First-principles data

| formula | system | method | remark | log10 of the rate constant of the reaction from the adsorbed state in s⁻¹ (250 °C) |
|---|---|---|---|---|
| clean W(110) | reaction [C8H20NSi]* + HfCl4 → Cl* + [C8H20NSi]HfCl3* at a full inhibitor layer of butyl(dimethylamino)dimethylsilane (bound by SiMe2(nBu)(NMe2) → SiC8H20N* + ½ H2; 2.0 per nm²), less one molecule per cell,, 1.48 nm² supercell, gas pressure 10 Pa | transition-state theory on rev-vdW-DF2//r2SCAN+rVV10 | not checked against measurements; from a constrained structure, not a true saddle; with estimated vibrations | 1.4 |
| amorphous SiO2 with 4.1 OH per nm² | reaction O-[C6H15Si]* + Hf(NMe2)4 → O-Hf(NMe2)3* + [C6H15Si]NMe2 (Hf(NMe2)4 = tetrakis(dimethylamido)hafnium) at a full inhibitor layer of butyl(dimethylamino)dimethylsilane (bound by SiMe2(nBu)(NMe2) + H* → SiC6H15* + C2H7N; 2.1 per nm²), less one molecule per cell,, 1.45 nm² cell, gas at 10 Pa | transition-state theory on ωB97M-V//r2SCAN+rVV10 | not checked against measurements; an unconfirmed saddle; one patch of a glass that a learned potential made; the slab has a lower form; with estimated vibrations | -7.3 |